Simulation summary

A 2D sheet of SnTi3S8 [P-3m1] (2 layers thick) was studied in optB88-vdW, where its cleavage energy equals 0.4 J m-2. A 2D sheet of r-BN (4 layers thick) was studied in vdW-DF2, where its cleavage energy equals 0.4 J m-2.